Task: estimate the r2SCAN+D3(BJ) result for Be2SeTe in I-42d (remark: doubtful).
Answer: conduction-band effective mass 0.34 mₑ

Task: estimate the r2SCAN+rVV10 result for tetragonal SrNiSnGe2 in No. 107.
Answer: DOS near EF (about ±0.2 eV) 0.361 states/eV per atom